Boltzmann equation in the hybrid HSE06, with Si's mass set to 127.6 run on Sc2 Si1 Te1 in I4_1/amd, temperature: 300, grain: 20, mass of: Si, mass: 127.6 finished: HSE06-BTE average phonon linewidth normalized by frequency at room temperature with mass substitution on one element = 1.25 %, κC/(κP + κC) at room temperature (phonon BTE, HSE06, mass substitution on one element) = 2.19 %, proportion of heat-carrying phonon scattering due to 4-phonon interactions at room temperature (Peierls-Boltzmann equation, HSE06 hybrid functional, one element assigned a different mass) = 8.5 %, phonon mean free path at 50% cumulative lattice thermal conductivity at room temperature (BTE, HSE06, one element's mass changed) = 28.3 nm
r2SCAN run on La1 Li1 Nd1 O6 Sb1 in P-1 finished: D_calc = 6.63 g/cm³, energy relative to competing phases = -2 meV/atom
r2SCAN run on Al4 Ca1 Cu1 in Cmcm finished: shear modulus = 57 GPa, modulus of elasticity in tension = 137 GPa
r2SCAN run on Ba1 S4 Y2 in Pnma finished: lattice thermal conductivity along the most conductive direction at room temperature (r2SCAN) = 4.77 W/(m K)
HSE06 run on Hg4 S3 Se1 in R3m finished: theoretical band gap = 0.00 eV
r2SCAN run on Mn3Co4Si in I4/mmm, (114) surface finished: γ_surf = 2.43 J/m2
r2SCAN run on Ni6 Ti1 Zn1 in P4/mmm finished: net magnetization = 0.17 Bohr magnetons per atom
r2SCAN+rVV10 run on Sc4Sb3Te in Cmmm, (201) surface finished: γ_surf = 0.67 J/m2
r2SCAN run on F1 Nb1 O7 Ta2 in Cmmm finished: K0 = 250 GPa
HSE06 run on Hg1 Mg1 Te2 in I-42d finished: theoretical band gap = 1.63 eV
Boltzmann equation in the hybrid HSE06 run on O3-NaScO2 in R-3m, temperature: 300 finished: mean phonon thermal conductivity at room temperature from Boltzmann transport with the HSE06 hybrid functional = 12.23 W/(m K), smallest principal value of the HSE06 BTE lattice thermal conductivity tensor at room temperature = 6.59 W/(m K), max-to-min anisotropy ratio of the phonon thermal conductivity at room temperature from HSE06 BTE calculations = 2.29, mean relative phonon linewidth at room temperature (BTE, HSE06) = 1.71 %, proportion of lattice thermal conductivity due to interband phonon tunnelling at room temperature (Boltzmann transport, HSE06) = 1.86 %
r2SCAN run on LuFe2Al10 in Cmcm finished: formation energy = -0.29 eV per atom
PBEsol, with HSE06's band energies run on Cu2ZnSiTe2S2 in C2 finished: acoustic-phonon resistivity share ρac/ρ for electrons (nearest 5%) = 5 %, τm (electrons) = 110 fs, electron mobility μe along the most favorable axis, from full electron–phonon matrix elements = 1000 cm²/(V s), n-type Seebeck coefficient magnitude predicted by that model for 10¹⁸ carriers/cm³ = 250 uV/K, DOS effective mass m*d of electrons with HSE06 band energies = 0.19 m0, electron weighted mobility μw (mobility × DOS mass^(3/2)) = 81 cm²/(V s)
r2SCAN run on double perovskite LiBa2OsO6 finished: formation energy = -2.25 eV per atom
r2SCAN run on Ag1 Al1 Hg2 Te4 in I-42m finished: ε_elec from r2SCAN = 10.65
PBEsol run on MgNi4As2 in P42/mnm finished: formation energy = -0.36 eV per atom